Computed values

PBEsol gives the band of the antisymmetric deformation of CH3 bonded to N (mixed with the antisymmetric deformation of CH3 bonded to C; 5 modes per cell) at the reacting site before the step O-H* + O-Hf(NEtMe)3* → (O)2Hf(NEtMe)2* + HNEtMe (earlier: Hf(NEtMe)4 binds at O-H and loses NEtMe as HNEtMe) on amorphous SiO2 with 4.1 OH per nm² (1.5 nm² cell) (remark: not checked against measurements; one small patch, and a learned potential made the glass) an infrared intensity (per cell, field normal to the surface) of 8.1 km/mol.
PBEsol gives the band of the umbrella of CH3 bonded to Si (3 modes per cell) at the reacting site after the step N-H* + SiMe3(NMe2) → N-SiMe3* + HNMe2 on Si(100)-(2×1) with coadsorbed NH2 and H (one pair per dimer, all NH2 along one edge of the dimer row) (cell area 1.2 nm²) (remark: not checked against measurements; the product may have lower forms; rough, from few k-points) an infrared intensity (per cell, summed over both in-plane directions) of 220 km/mol.